DFT results

At the r²SCAN+rVV10 level, an O atom (in Cl3HMoO; bonded to H and Mo; accepting an H bond from O) of the adsorbed product of the step O-MoCl4* + H2O → O-MoCl3(OH)* + HCl (earlier: MoCl5 binds at O-H and loses Cl as HCl) on hydroxylated alpha-phase Al<sub>2</sub>O<sub>3</sub> (0001) with 15.3 × 10¹⁴ bridging OH groups per cm² (adsorbate coverage of 0.73 per nm²) (remark: the product may have lower forms) shows a bonded O–H distance of 0.97 angstrom, a bonded O–Mo distance of 1.92 angstrom, an accepted H-bond length (H···acceptor, O donor) of 2.07 angstrom and a Δz above the uppermost heavy atom of the adsorbate-free surface of 2.6 angstrom.

At the r²SCAN+rVV10 level, a surface O atom (bonded to H and Si, and to Hf of the adsorbate; 0.2 Å below the adsorbate-free surface's top heavy atom) beside the adsorbed product of the step B-O-H* + Hf(NMe2)4 → B-O-Hf(NMe2)3* + HNMe2 (earlier: BCl3 binds at O-H and loses Cl as HCl, then H2O replaces the grafted group's Cl with OH, releasing HCl (twice)) on hydroxylated α-cristobalite SiO<sub>2</sub>(101) (single silanols, 4.9 OH/nm²) (adsorbate coverage of 0.61 per nm²) (remark: the product may have lower forms) shows a bonded O–H distance of 0.97 angstrom, a bonded O–Si distance of 1.65 angstrom and a surface–adsorbate O–Hf bond length of 2.52 angstrom.

According to r²SCAN+rVV10, an O atom (bonded to H and C, and to Si of the surface) of intact adsorbed EtOH on bare Si(100), with buckled dimers (p(2×2)) (coverage 0.85 per nm²) has a bonded O–H distance of 0.97 angstrom, a bonded O–C distance of 1.48 angstrom, an adsorbate–substrate bond distance d(O–Si) of 1.89 angstrom and a Δz above the uppermost heavy atom of the adsorbate-free surface of 1.3 angstrom.

At the r²SCAN+rVV10 level, an O atom (bonded to H and C) of gaseous propionic acid (EtCOOH) (isolated-molecule calculation) shows a bonded O–H distance of 0.97 angstrom and a bonded O–C distance of 1.36 angstrom.

According to r²SCAN+rVV10, an O atom (bonded to H and C, and to Hf of the surface; donating an H bond to O) of intact adsorbed EtOH on monoclinic HfO<sub>2</sub>(-111) hydroxylated to 2.3 bridged and 2.3 terminal OH groups/nm² (adsorbate coverage of 0.76 per nm²) has a bonded O–H distance of 1.01 angstrom, a bonded O–C distance of 1.44 angstrom, an adsorbate–substrate bond distance d(O–Hf) of 2.28 angstrom, a H···O distance as donor D in D–H···O of 1.64 angstrom and a Δz above the uppermost heavy atom of the adsorbate-free surface of 0.4 angstrom.

At the r²SCAN+rVV10 level, an O atom (in C2H7InNO; bonded to H and In; accepting an H bond from O, donating an H bond to O) of the adsorbed product of the step O-In(NMe2)2* + H2O → O-In(NMe2)(OH)* + HNMe2 (earlier: In(NMe2)3 monomer binds at O-H and loses NMe2 as HNMe2) on amorphous InGaZnO4 with 6.9 OH per nm² (coverage 0.86 per nm²) (remark: one small patch, and a learned potential made the glass; the surface is metastable, as it has a lower form; the product may have lower forms) shows a bonded O–H distance of 0.97 angstrom, a bonded O–In distance of 2.04 angstrom, an accepted H-bond length (H···acceptor, O donor) of 1.69 angstrom, a H···O distance as donor D in D–H···O of 2.15 angstrom and a Δz above the uppermost heavy atom of the adsorbate-free surface of -0.1 angstrom.

At the r²SCAN+rVV10 level, an O atom (bonded to 2 H, and to Ru of the surface) of intact adsorbed H2O on clean Ru(0001) (adsorbate coverage of 0.99 per nm²) shows a bonded O–H distance of 0.97 angstrom, an adsorbate–substrate bond distance d(O–Ru) of 2.26 angstrom and a Δz above the uppermost heavy atom of the adsorbate-free surface of 2.3 angstrom.

According to r²SCAN+rVV10, a surface O atom (bonded to H, and to Si of the adsorbate; 2.1 Å above the adsorbate-free surface's top heavy atom) beside reacted SiH3 (split into Si (on Ir and O), OH (with O from the slab, with no bond to the surface) and 2 × H (on Ir)) on (111) surface of iridium with 25% of its fcc hollows occupied by oxygen in a 2×2 superstructure (adsorbate coverage of 0.98 per nm²) (remark: other products may be lower) has a bonded O–H distance of 0.96 angstrom and a surface–adsorbate O–Si bond length of 1.61 angstrom.